Simulation summary

Q: What does HSE06 on r2SCAN geometries give for an In atom (neighbours O at 2.06, 2.12, 2.14 and 2.38 Å; nearest metal Zn at 2.93 Å; 1.84 Å from the defect) with the most spin in its sphere at an O vacancy (charge +1; the missing O was bonded to 3 In; nearest metals In at 1.8 Å, In at 2.3 Å, In at 3.4 Å, In at 3.6 Å and In at 3.7 Å) in a-In-Zn-O (cation ratio In:Zn = 2:1) (remark: not checked against measurements; a learned potential made the glass; it may ionize in a larger cell; this method's Ga and In couplings were 30 to 70% too small in two measured radicals; the isotropic part lacks core polarization; this form is never the stable one in HSE06)?
A: The isotropic part of the ¹¹⁵In hyperfine tensor is 3843 MHz, the ¹¹⁵In hyperfine interaction along the principal axis of weakest coupling is 3760 MHz, the middle eigenvalue of the In-115 hyperfine matrix (ordered by magnitude) is 3766 MHz and the principal value of A(¹¹⁵In) with the largest magnitude is 4003 MHz.